- CrMoO6 (Amm2, #38), (001) plane strained biaxially by -0.75%: DFT-PBEsol mean electron effective mass 0.87 electron masses